DFT results

## (101) Pt1 Rh2 surface (I4/mmm, #139), film 10.5 angstroms in thickness
DFT-PBEsol results
surface energy per unit area: 2.54 J/m^2

## (110) At1 H4 N1 surface (P4̄3m, #215), film 12.3 angstroms in thickness
PET-MAD-S 1.6 (machine-learned potential) results
surface energy per unit area: 0.14 J/m^2